crystal  theory  remark  excess energy over wurtzite bulk (P63mc) [meV per cation]
bulk layered hexagonal (P63/mmc) GaN  r2SCAN on r2SCAN+rVV10 geometries  not checked against measurements  498.2